Computed values

Compound & Case & Theory & Remark & Thermodynamic threshold energy at 0 K [eV] \\
\hline
gas-phase ion-pair formation e⁻ + AlMe2(OAc) → AlMe2⁺ + OAc⁻ + e⁻ & - & CCSD(T)//ωB97X-D3(BJ) & not checked against measurements & 9.03 \\
gas-phase dissociative electron attachment e⁻ + InMe2I → InMeI⁻ + CH3 & - & r²SCAN-D4//ωB97X-D3(BJ) & not checked against measurements & 0.22 \\
gas-phase electron-impact dissociative ionization e + CF₃CHO → CF₃⁺ + HCO + 2e & parent molecule: trifluoroacetaldehyde & CCSD(T)//ωB97X-D3(BJ) & - & 12.57 \\
the gas-phase dissociative ionization e⁻ + TiCl2(NMe2) → TiCl(NMe2) + Cl⁺ + 2 e⁻ & - & PBE0-D3(BJ)//ωB97X-D3(BJ) & not checked against measurements & 17.82 \\